DFT results

According to hybrid DFT (HSE06), cubic ordered Cd$_{0.75}$Zn$_{0.25}$S (No. 215) has a calculated energy gap of 2.37 eV.

At the DFT (r2SCAN) level, the (001) surface of LaCo2B2 (I4/mmm) (no spin) shows a workfunction of 1.94 eV.

At the time-dependent r2SCAN level, pentlandite Co$_{9}$S$_{8}$ shows a TDDFT principal electron energy-loss peak position of 24.3 eV.

At the TASK level, tetragonal Er$_{2}$O$_{2}$Te (No. 139) (remark: 4f levels left out) shows a calculated direct–fundamental bandgap difference (TASK) of 1.63 eV.

According to r2SCAN+rVV10, monoclinic Rb$_{2}$GeSe$_{3}$ (11-1) (No. 12) has a γ$_{surf}$ of 0.21 J/m².

At the r2SCANh, of the electrons alone, at long wavelengths level, tetragonal MgBeSn$_{2}$P$_{4}$ (No. 82) shows a linear birefringence of 0.012 and a refr. index of 2.943.

According to hybrid DFT (HSE06), RuSb4 (C2/m) has a calculated energy gap of 0.00 eV.

According to the Boltzmann equation for a metal (r2SCAN, scaled by Ziman's formula, with PBEsol's spin-orbit correction), tetragonal Hf$_{2}$Ge (No. 140) has a r2SCAN Ziman electron-phonon resistivity at 77 K, SOC-corrected where applicable of 4.22 μΩ cm.

According to r2SCAN+D4, Sb4SeS2 (R-3m) has a shear modulus of 19 GPa and a Young's modulus E of 48 GPa.

At the vdW-DF3-opt2 level, Pb3CdSe4 (Pm-3m) shows a calculated density of 7.85 g/cm^3, an energy relative to the most stable decomposition products of 55 meV/atom and a density of states at the Fermi level of 0.11 per eV per atom.

According to hybrid DFT (HSE06), Ba2VN3 (Cmce) has a calculated minimum direct energy gap of 2.40 eV and a bandgap calculated with spin–orbit coupling (SOC) of 2.40 eV.

At the DFT (r2SCAN) level, monoclinic K$_{4}$Fe$_{2}$O$_{5}$ (No. 14) shows a maximum local moment m$_{max}$ of 3.52 Bohr magnetons, a μ$_{0M}$ of 0.00 T and a min(E$_{non}$-FM) − E$_{FM}$ of -269 meV per magnetic atom.

According to isotropic Eliashberg theory in PBEsol, Sc3GeN2 (P63/mmc) has a superconducting critical temperature T$_{c}$ from the isotropic Eliashberg equations of 0.0 K.

At the r2SCAN with the gap of HSE06, with independent particles level, diamond (C) shows an extinction coefficient k of the film at 193 nm of 0.00 and a 193 nm refractive index (RI) of the film of 2.69.

According to ensemble Monte Carlo (on r2SCAN's valleys corrected by HSE06, with an input set by hand), CuAu-ordered GaAlAs2 (P-4m2) (bands: hse06, direction: fastest, kelvin: 300, field: 100, length: 50, deformation: 0.5) (remark: with an input chosen by hand) has an electron mobility parallel to the electric field (Monte Carlo) of 2000 cm² V⁻¹ s⁻¹.

According to r2SCAN+rVV10, Pb(BF4)Cl (Pmn21) has a calculated energy gap of 4.90 eV.

At the Meep, on r2SCAN level, cubic NiP$_{2}$ (No. 205) shows a wire-grid PER at 193 nm of 15.7 dB and a WGP transmission T (λ = 193 nm) of 28 %.

At the DFT (r2SCAN) level, rhombohedral Zr$_{8}$C$_{3}$N$_{4}$ (No. 166) shows a shear modulus of 156 GPa and a Young's modulus E of 381 GPa.

At the AMSET (on r2SCAN's bands) level, NaReO4 (I41/a) shows an electron drift mobility in the photodiode of 1.4 cm² V⁻¹ s⁻¹ and a mobility μ$_{p}$ of holes in the photodiode material of 1.0 cm² V⁻¹ s⁻¹.

At the DFT (r2SCAN) level, tetragonal TaMn$_{3}$Pd$_{12}$ (No. 123) shows a calculated density of 11.26 g/cm^3, an energy relative to the most stable decomposition products of 11 meV/atom, a cohesive energy (E$_{coh}$) of 4.59 eV/atom and a density of states at the Fermi level of 0.52 per eV per atom.

According to Boltzmann equation in r2SCAN, orthorhombic SmCrB$_{4}$ (No. 55) has an off-diagonal fraction κ$_{OD}$/κ$_{L}$ at 300 K (BTE, r2SCAN) of 0.79 % and an average relative linewidth ⟨Γ/ω⟩ at 300 K from the r2SCAN phonon Boltzmann equation of 0.38 %.

According to DFT (r2SCAN), Ba2Pt3 (Cmce) has a heat of formation of -0.90 eV/atom.

At the Boltzmann equation in r2SCAN+U level, MgNi4O8 (R-3m) (remark: without scattering by spins) shows a κ$_{lat}$ anisotropy ratio (max/min) at 300 K from BTE calculations using r2SCAN with a Hubbard U correction of 4.59, a r2SCAN+U BTE phonon thermal conductivity κ$_{ph}$ in the direction of poorest heat conduction at 300 K of 9.68 W m-1 K-1 and an average κ$_{lat}$ (r2SCAN+U, 300 K) of 32.9 W m-1 K-1.

At the r2SCAN+rVV10 level, monoclinic InGa$_{2}$Sb$_{3}$ (No. 9) shows a maximum directional lattice thermal conductivity at 300 K from the Boltzmann transport equation with r2SCAN of 14.00 W m-1 K-1.